ligand exchange [Ru(OH)<sub>4</sub>(H<sub>2</sub>O)<sub>2</sub>] + C<sub>3</sub>H<sub>4</sub>O<sub>4</sub> → [RuO(C<sub>3</sub>H<sub>2</sub>O<sub>4</sub>)(H<sub>2</sub>O)<sub>3</sub>] + 2 H<sub>2</sub>O in water, ligand, in any protonation state: malonate by ωB97M-V/SMD//B3LYP-D4 with 12 explicit outer waters (remark: not checked against measurements, and ωB97M-V/SMD's mean absolute error on binding constants is 2.5 log units) -> logarithm of the equilibrium constant (log_10 K) at 25 °C 7.0, standard reaction free energy ΔG° at 25 °C -40.2 kJ/mol
addition of C<sub>3</sub>H<sub>4</sub>O<sub>4</sub> to [As(C<sub>3</sub>H<sub>2</sub>O<sub>4</sub>)(OH)<sub>4</sub>]⁻ in water to give [As(C<sub>3</sub>H<sub>3</sub>O<sub>4</sub>)<sub>2</sub>(OH)<sub>4</sub>]⁻, ligand, in any protonation state: malonate by ωB97M-V/C-PCM//B3LYP-D4 with no outer waters (remark: not checked against measurements, and ωB97M-V/SMD's mean absolute error on binding constants is 9.3 log units) -> logarithm of the equilibrium constant (log_10 K) at 25 °C -1.6
the aqueous equilibrium [Hf(H3SiO4)(OH)(H2O)5]²⁺ + H4SiO4 ⇌ [Hf(H3SiO4)2(H2O)6]²⁺, ligand, in any protonation state: silicate by r2SCAN-D4/SMD//B3LYP-D4 with no outer waters (remark: not checked against measurements, and ωB97M-V/SMD's mean absolute error on binding constants is 9.3 log units) -> logarithm of the equilibrium constant (log_10 K) at 25 °C 0.9
formation of [MoO(C<sub>5</sub>H<sub>7</sub>O<sub>2</sub>)(OH)<sub>2</sub>(H<sub>2</sub>O)] and H<sub>2</sub>O from [MoO(OH)<sub>3</sub>(H<sub>2</sub>O)] and C<sub>5</sub>H<sub>8</sub>O<sub>2</sub> in aqueous solution, ligand, in any protonation state: acetylacetonate by r2SCAN-D4/SMD//B3LYP-D4 with 12 explicit outer waters (remark: not checked against measurements, and ωB97M-V/SMD's mean absolute error on binding constants is 2.5 log units) -> logarithm of the equilibrium constant (log_10 K) at 25 °C 6.0